the reaction Ru(CH2CHCHCH2)(PhEt)* → Ru(cyclo[C(CH2CH2)CHCHCHCHCH])(CH2CHCHCH2)* + H* on Ru(10-15) precovered with 1.2 PhEt per nm², 1.69 nm² cell, PhEt: ethylbenzene
functional: harmonic transition-state theory on optB88-vdW//rev-vdW-DF2
remark: the same calculation in rev-vdW-DF2 missed its lab check on clean surfaces' barriers; an adsorbate's ring lies on the surface, and has nearly left its metal; the barrier may be too high, as the path starts above the reactants' lowest state; may be too fast, as any rise to the separated fragments isn't counted
log₁₀ of the forward rate constant kf (s⁻¹) at 200 °C: 1.4
log₁₀ of the forward rate constant kf (s⁻¹) at 300 °C: 3.2
log₁₀ of the forward rate constant kf (s⁻¹) at 400 °C: 4.5

the reaction CH3CHCH2* → CH3CCH2* + H* on Si/Ti-terminated Ti5Si3(0001)
functional: harmonic transition-state theory on r²SCAN+rVV10//rev-vdW-DF2
remark: the same calculation in rev-vdW-DF2 missed its lab check on barriers; run without spin, with rev-vdW-DF2's change with spin added; the program warned about an electronic state
log₁₀ of the forward rate constant kf (s⁻¹) at 200 °C: 6.7
log₁₀ of the forward rate constant kf (s⁻¹) at 300 °C: 7.8
log₁₀ of the forward rate constant kf (s⁻¹) at 400 °C: 8.5
log10 of the reverse rate coefficient in s⁻¹ per surface site at 300 °C, for unit coverages of the reacting species: -4.1
log10 of the reaction probability per incident gas molecule at 300 °C: 0.0

Pt(acac) + O → Pt + CH3C(O)2CHC(CH3)O, all species adsorbed, on Pt(111), acac: acetylacetonate
functional: harmonic transition-state theory on optB88-vdW//rev-vdW-DF2
remark: the same calculation in rev-vdW-DF2 missed its lab check on barriers; the path may rise further; the barrier may be too low, as DFT didn't follow the whole path; only an estimate, as no saddle converged
log10 of the forward rate constant in site⁻¹ s⁻¹ at 200 °C and unit coverages: -7.3
log10 of the forward rate constant in site⁻¹ s⁻¹ at 300 °C and unit coverages: -4.1
log10 of the forward rate constant in site⁻¹ s⁻¹ at 400 °C and unit coverages: -1.8
log10 of the reverse rate coefficient in s⁻¹ per surface site at 300 °C, for unit coverages of the reacting species: 5.5

reaction SiH3N(CH3)2* → SiH2N(CH3)2* + H* on Si-terminated PtSi(011) (axes b < a < c) precovered with 17.7 Pt per nm², supercell area of 1.58 nm²
functional: harmonic transition-state theory on RPBE//rev-vdW-DF2
remark: an adsorbed state may be short-lived; it may split as it lands; the saddle has no imaginary mode on a rigid slab; may be too fast, as any rise to the separated fragments isn't counted
log₁₀ of the forward rate constant kf (s⁻¹) at 200 °C: 12.2
log₁₀ of the forward rate constant kf (s⁻¹) at 300 °C: 12.2
log₁₀ of the forward rate constant kf (s⁻¹) at 400 °C: 12.2

elementary step MoO2I2* → MoOI2* + O* on I-covered Mo(321) with 5.4 preadsorbed I atoms per nm², supercell area of 1.11 nm²
functional: harmonic transition-state theory on RPBE//rev-vdW-DF2
remark: the layer rearranges into a higher form than its reference, and a lower one may exist; the barrier may be far too high, as the path may not begin at the reactant's lowest pose; may be too fast, as any rise to the separated fragments isn't counted
log₁₀ of the forward rate constant kf (s⁻¹) at 200 °C: 6.3
log₁₀ of the forward rate constant kf (s⁻¹) at 300 °C: 7.4
log₁₀ of the forward rate constant kf (s⁻¹) at 400 °C: 8.3

reaction Si2H6* → 2 SiH3* on Ru/Si-terminated CsCl-type RuSi(110) precovered with 6.2 CO per nm², supercell area of 0.97 nm²
functional: harmonic transition-state theory on RPBE//rev-vdW-DF2
remark: an adsorbate has partly split; an adsorbed state may be short-lived; it may split as it lands; the reactant is unbound in this method, so this means little
log₁₀ of the forward rate constant kf (s⁻¹) at 200 °C: 5.4
log₁₀ of the forward rate constant kf (s⁻¹) at 300 °C: 6.7
log₁₀ of the forward rate constant kf (s⁻¹) at 400 °C: 7.6

conversion of adsorbed Ir(CH2CHCH2)(CO)3 and adsorbed oxygen into adsorbed Ir(CH2CHCH)(CO)3 and adsorbed OH on Ir(100)
functional: harmonic transition-state theory on rev-vdW-DF2
remark: this method missed its lab check on barriers
log10 of the forward rate constant in site⁻¹ s⁻¹ at 200 °C and unit coverages: 0.8
log10 of the forward rate constant in site⁻¹ s⁻¹ at 300 °C and unit coverages: 3.0
log10 of the forward rate constant in site⁻¹ s⁻¹ at 400 °C and unit coverages: 4.5
log10 of the reverse rate coefficient in s⁻¹ per surface site at 300 °C, for unit coverages of the reacting species: -1.9

the reaction SiH3CH3* → CH3* + SiH3* on Si-terminated TaSi2(10-12) precovered with 7.9 Br per nm², 1.53 nm² cell
functional: harmonic transition-state theory on RPBE//rev-vdW-DF2
remark: the surface itself rearranges; an adsorbed state may be short-lived; the layer has a lower arrangement that the search missed; the layer rearranges into a higher form than its reference, and a lower one may exist; may include a further rebuilding of the surface; the reactant is unbound in this method, so this means little
log₁₀ of the forward rate constant kf (s⁻¹) at 200 °C: -41.3
log₁₀ of the forward rate constant kf (s⁻¹) at 300 °C: -32.3
log₁₀ of the forward rate constant kf (s⁻¹) at 400 °C: -25.9

conversion of adsorbed CH2 and adsorbed oxygen into adsorbed CH and adsorbed OH on Rh(100)
functional: harmonic transition-state theory on RPBE//rev-vdW-DF2
log10 of the forward rate constant in site⁻¹ s⁻¹ at 200 °C and unit coverages: 4.9
log10 of the forward rate constant in site⁻¹ s⁻¹ at 300 °C and unit coverages: 6.2
log10 of the forward rate constant in site⁻¹ s⁻¹ at 400 °C and unit coverages: 7.1
log10 of the reverse rate coefficient in s⁻¹ per surface site at 300 °C, for unit coverages of the reacting species: -0.8

reaction Ni(CH3N(CH2)CH2CH(CH3)O)(dmap)* → Ni(dmap)* + CH3N(CH2)CH2CH(CH3)O* on Ni(111), dmap: 1-dimethylamino-2-propoxide
functional: harmonic transition-state theory on RPBE//rev-vdW-DF2
remark: the barrier may be too low, as DFT didn't follow the whole path
log₁₀ of the forward rate constant kf (s⁻¹) at 200 °C: 6.0
log₁₀ of the forward rate constant kf (s⁻¹) at 300 °C: 7.2
log₁₀ of the forward rate constant kf (s⁻¹) at 400 °C: 8.1
log10 of the reverse rate coefficient in s⁻¹ per surface site at 300 °C, for unit coverages of the reacting species: 2.9

elementary step PF* → F* + P* on the (010) face of NiSi, Ni/Si termination, with axes chosen so that b < a < c
functional: harmonic transition-state theory on RPBE//rev-vdW-DF2
log₁₀ of the forward rate constant kf (s⁻¹) at 200 °C: 4.4
log₁₀ of the forward rate constant kf (s⁻¹) at 300 °C: 5.9
log₁₀ of the forward rate constant kf (s⁻¹) at 400 °C: 6.9
log10 of the reverse rate coefficient in s⁻¹ per surface site at 300 °C, for unit coverages of the reacting species: -5.1

reaction Al(EtCp)I* → AlI* + (EtCp)* on Al/Ir-terminated IrAl(110)
functional: harmonic transition-state theory on rev-vdW-DF2
remark: this method missed its lab check on barriers; an adsorbate's ring lies on the surface, and has nearly left its metal
log₁₀ of the forward rate constant kf (s⁻¹) at 200 °C: 10.4
log₁₀ of the forward rate constant kf (s⁻¹) at 300 °C: 10.9
log₁₀ of the forward rate constant kf (s⁻¹) at 400 °C: 11.3

the reaction Si3H8* + Cl* → SiH3SiH2SiH2* + HCl* on Si-terminated IrSi(011) (axes b < a < c) precovered with 7.6 Cl per nm², 1.57 nm² cell
functional: harmonic transition-state theory on optB88-vdW//rev-vdW-DF2
remark: the same calculation in rev-vdW-DF2 missed its lab check on clean surfaces' barriers; the layer rearranges into a higher form than its reference, and a lower one may exist; may be too fast, as any rise to the separated fragments isn't counted
log10 of the forward rate constant in site⁻¹ s⁻¹ at 200 °C and unit coverages: -5.5
log10 of the forward rate constant in site⁻¹ s⁻¹ at 300 °C and unit coverages: -2.7
log10 of the forward rate constant in site⁻¹ s⁻¹ at 400 °C and unit coverages: -0.7

reaction cyclo[C(CH3)CH2CH2CHCH]* → MeCpH* + H* on Hf/N-terminated HfN(100), MeCpH: 1-methylcyclopentadiene
functional: harmonic transition-state theory on rev-vdW-DF2
remark: this method missed its lab check on barriers
log₁₀ of the forward rate constant kf (s⁻¹) at 200 °C: 2.3
log₁₀ of the forward rate constant kf (s⁻¹) at 300 °C: 4.3
log₁₀ of the forward rate constant kf (s⁻¹) at 400 °C: 5.7
log10 of the reverse rate coefficient in s⁻¹ per surface site at 300 °C, for unit coverages of the reacting species: 3.5

CH3CHCH2N(CH3)CH3(ads) → CH3N(CH3)CH2CHCH2(ads) + H(ads) on Al-terminated Ni2Al3(10-11)
functional: harmonic transition-state theory on r²SCAN+rVV10//rev-vdW-DF2
remark: the same calculation in rev-vdW-DF2 missed its lab check on barriers; the barrier may be too low, as DFT didn't follow the whole path
log₁₀ of the forward rate constant kf (s⁻¹) at 200 °C: -2.8
log₁₀ of the forward rate constant kf (s⁻¹) at 300 °C: 0.0
log₁₀ of the forward rate constant kf (s⁻¹) at 400 °C: 1.9
log10 of the reverse rate coefficient in s⁻¹ per surface site at 300 °C, for unit coverages of the reacting species: -2.3

conversion of adsorbed CH3C(CH3)O and adsorbed oxygen into adsorbed CH3C(CH2)O and adsorbed OH on W(110)
functional: harmonic transition-state theory on rev-vdW-DF2
remark: this method missed its lab check on barriers
log10 of the forward rate constant in site⁻¹ s⁻¹ at 200 °C and unit coverages: -0.4
log10 of the forward rate constant in site⁻¹ s⁻¹ at 300 °C and unit coverages: 1.9
log10 of the forward rate constant in site⁻¹ s⁻¹ at 400 °C and unit coverages: 3.4
log10 of the reverse rate coefficient in s⁻¹ per surface site at 300 °C, for unit coverages of the reacting species: 6.9